Simulation summary

Q: What does r2SCAN+rVV10 give for the (112̄0) surface plane of trigonal In₂AlSb₂As (P3m1, no. 156) (4.4-Å-thick slab)?
A: The electron affinity is 3.6 eV.

Q: What does PBE0 give for F on the S site (site 6 of 6) in trigonal Sn₂S₃Se (P3m1, no. 156) (1 out of 18)?
A: The calculated gap between filled and empty levels is 0.000 eV.

Q: What does PBE give for a neutral Si monovacancy (next to 6 Ni and 3 Pd) in trigonal PdNiSi (P31m, no. 157) (cell size N_atoms = 27)?
A: The mean outward shift of the defect site's first shell of neighbours is -0.040 Å and the largest shift of a host atom is 0.056 Å.

Task: estimate the r2SCAN result for the (112̄0) surface plane of rhombohedral GaAlPSb (R3m, no. 160) (8.3-Å-thick slab).
Answer: surface energy 0.6 J/m²

Q: What does LDA give for the (112̄0) surface plane of rhombohedral ZrTaC₂ (R3̄m, no. 166) (8.0-Å-thick slab) (remark: doubtful: it includes the strain energy of another functional's geometry)?
A: The surface energy is 3.8 J/m².

Task: estimate the LAK result for a neutral Si vacancy (8-fold site) in Sr5Si3 (I4/mcm) (32-atom cell, Si-rich) (remark: doubtful: it includes the strain energy of another functional's geometry).
Answer: defect formation energy 1.7 eV

Q: What does PET-MAD-S 1.6 (machine-learned potential) give for rhombohedral Mg₄CdSe₅ (R3m, no. 160)?
A: The bulk modulus is 48 GPa.

Task: estimate the PBE result for orthorhombic Y₂Sc₃In₃N₈ (Cmm2, no. 35).
Answer: volume 13 Å³ per atom